Computed values

r²SCAN+D3(BJ) gives monoclinic gallium vanadate (#12) a mean atomic volume of 11.2 A^3/atom. vdW-DF-cx gives RbZn2AlS4 (I-42m) (remark: doubtful) a hole eff. mass (directional harmonic avg.) of 1.917 m_0. SCAN gives orthorhombic Ni₅Sc (#65) an electronic density of states near the Fermi level (within about 0.2 eV) of 0.738 states/eV per atom, a degree of spin polarisation around E_F of -54.89 % and a highest spin magnetic moment among all atomic sites of 0.580 μ_B. r²SCAN+D3(BJ)-ATM gives ZrNb2Si2C5 (P3m1) a formation energy from the elements of -0.10 eV per atom. PET-MAD-S 1.6 (machine-learned potential) predicts that trigonal Sc₂S (#164) has a mean atomic volume of 20.8 A^3/atom. SevenNet-0+D3(BJ) (machine-learned potential) predicts that Zn4S2SeTe (Amm2) (remark: without LO-TO splitting) has a highest Γ-point phonon frequency of 260 cm^-1. WC gives tetragonal Pt₅NiTi (#123) an electronic density of states near the Fermi level (within about 0.2 eV) of 1.476 states/eV per atom, a degree of spin polarisation around E_F of -18.79 % and a highest spin magnetic moment among all atomic sites of 0.602 μ_B. DFT-HSE06 gives Pt2NiAl3 (R3m) (+1% biaxial strain in the (11-20) plane) an electronic density of states near the Fermi level (within about 0.2 eV) of 0.352 states/eV per atom, an E_strain of 1.039 meV per atom and a half-trace of the in-plane stress tensor (compression negative) of 0.854 GPa. SCAN predicts that WAlSe4 (Cmmm) has an electronic density of states near the Fermi level (within about 0.2 eV) of 0.637 states/eV per atom. DFT-r2SCAN gives monoclinic Ga₂Fe₂Si (#12) (remark: doubtful: two programs disagree under PBEsol) an electronic density of states near the Fermi level (within about 0.4 eV) of 0.912 states/eV per atom. DFT-HSE06 predicts that orthorhombic Ca₄Ba₃O₇ (#71) has a calculated band gap E_g of 3.78 eV. DFT-r2SCAN predicts that orthorhombic LiRuO₃ (#47) has a ρ_calc of 4.580 g cm⁻³, an average nearest-neighbour interatomic distance of 1.964 Å, a unit-cell edge length a of 3.064 Å, a b-axis lattice constant of 3.624 Å, a c-axis length of 5.094 Å and an average distance from the Li site to its 4 nearest neighbors of 2.217 Å.